{"formula": "Co6 Ge6 Zr1", "sg": "P6/mmm, #191", "case": "crystal structure from r2SCAN", "xc": "HSE06 + Boltzmann transport with a constant mean free path", "remark": "not checked against measurements", "transverse orbital magnetoresistance Δρ/ρ (averaged over three axes, with field times mean free path at 100 T nm) [%]": 1.7, "transverse orbital magnetoresistance Δρ/ρ (averaged over three axes, with field times mean free path at 1000 T nm) [%]": 39, "longitudinal orbital magnetoresistance Δρ/ρ (averaged over three axes, with field times mean free path at 100 T nm) [%]": 0.59, "longitudinal orbital magnetoresistance Δρ/ρ (averaged over three axes, with field times mean free path at 1000 T nm) [%]": 13}
{"formula": "AuCu3-type YPt3", "case": "crystal structure from r2SCAN", "xc": "HSE06 + Boltzmann transport with a constant mean free path", "remark": "not checked against measurements", "transverse orbital magnetoresistance Δρ/ρ (averaged over three axes, with field times mean free path at 100 T nm) [%]": 0.99, "transverse orbital magnetoresistance Δρ/ρ (averaged over three axes, with field times mean free path at 1000 T nm) [%]": 24, "longitudinal orbital magnetoresistance Δρ/ρ (averaged over three axes, with field times mean free path at 100 T nm) [%]": 0.52, "longitudinal orbital magnetoresistance Δρ/ρ (averaged over three axes, with field times mean free path at 1000 T nm) [%]": 19}